First-principles data

With r²SCAN, we obtain for hydrogen interstitial (H_i) in amorphous InGaZnO₄ (charge -1, as a hydroxyl whose O is bonded to Ga at 1.97 Å, In at 2.15 Å, with the next O 1.82 Å from H) (remark: a learned potential made the glass; this method's wavenumbers just missed their lab check) an O-H stretching vibration wavenumber without anharmonic correction of 3488 1/cm, an O-H bond length of 0.975 Å and a net Bader charge of H of 0.58 e.